Computed values

* W2TiSiC4 in P3m1: PET-MAD-S 1.6 (machine-learned potential) bulk modulus 204 GPa